First-principles data

TiSn3S5Se3 (space group P1), neutral S vacancy (site 2 of 5), 24-atom cell, from the pure elements by r²SCAN (remark: doubtful: it includes the strain energy of another functional's geometry) -> formation energy 1.4 eV
Mg3Zn4O7 (space group #5), neutral V_{O} defect (site 2 of 4), pure-element reservoirs, 28-atom supercell by MACE-MPA-0+D3(BJ) (machine-learned potential) -> formation energy 4.8 eV
Sb6S2Se3Te4 (space group #1), neutral Sb_{S} defect (site 1 of 2), pure-element reservoirs, 30-atom supercell by rev-vdW-DF2 -> formation energy 1.3 eV
VRuCoSi3 (space group #160), neutral Vac_{Ru} defect, pure-element reservoirs, 24-atom supercell by MS1 (remark: doubtful: it includes the strain energy of another functional's geometry) -> formation energy 0.9 eV
Ca3Mg3In8 (space group #12), neutral V_{Mg} defect (next to 4 In and 4 Mg), pure-element reservoirs, 28-atom supercell by r2SCAN+SOC (remark: doubtful: it includes the strain energy of another functional's geometry) -> formation energy 0.8 eV
Zr2Ti2Se5Te3 (space group #1), neutral V_{Ti} defect, pure-element reservoirs, 36-atom supercell by PET-MAD-S 1.6 (machine-learned potential) (remark: doubtful: it includes the strain energy of another functional's geometry) -> formation energy 5.0 eV
Zn2SSe (space group #8), neutral V_{Se} defect (site 1 of 3), pure-element reservoirs, 36-atom supercell by rVV10 (remark: doubtful: it includes the strain energy of another functional's geometry) -> formation energy 3.0 eV
YAu2GaAl (space group P4/nmm), neutral Ga vacancy, 30-atom cell, from the pure elements by r²SCAN -> formation energy 1.4 eV
Bi4V2O11 (space group #2), neutral vanadium-on-Bi antisite (site 2 of 2), pure-element reservoirs, 34-atom supercell by LDA (remark: doubtful: it includes the strain energy of another functional's geometry) -> formation energy -1.5 eV
PdCu6 (space group #166), neutral V_{Pd} defect, 28-site supercell, μ_Cu at the Cu-rich limit by HSE06 (remark: doubtful: it includes the strain energy of another functional's geometry) -> formation energy 0.8 eV
InGa7N7As (space group Pm), neutral N vacancy (site 3 of 7), 32-atom cell, from the pure elements by r2SCAN+SOC (remark: doubtful: it includes the strain energy of another functional's geometry) -> formation energy 1.9 eV
HfW2C2 (space group R-3m), neutral W-on-Hf antisite, 35-atom cell, from the pure elements by PBEsol -> formation energy 2.4 eV
Ba4CaSn3O12 (space group #229), neutral C_{i} defect, pure-element reservoirs, 40-atom supercell by r²SCAN -> formation energy -5.2 eV
Rh6SnSb (space group Fm-3m), neutral Sn vacancy, 32-atom cell, from the pure elements by LAK (remark: doubtful: it includes the strain energy of another functional's geometry) -> formation energy 2.4 eV
TaNb3O10 (space group #1), neutral V_{Nb} defect (site 2 of 3), pure-element reservoirs, 28-atom supercell by PBEsol -> formation energy 12.4 eV
Mg3Ag2Ga4Al2 (space group P-3m1), neutral Mg vacancy (13-fold site), 44-atom cell, from the pure elements by BEEF-vdW (remark: doubtful: it includes the strain energy of another functional's geometry) -> formation energy 0.5 eV